DFT results

HSE run on MgSnAt4, neutral At vacancy (next to 1 Mg and 2 Sn) in a sheet, 36-atom supercell (remark: doubtful) finished: theoretical widest gap near the Fermi level = 0.985 eV
r²SCAN run on Y2Co2Ga [P4/mbm, #127] (remark: doubtful: it relaxed to a cell whose proportions differ from the given one's by over 8%) finished: net magnetic moment = 0.42 μB per atom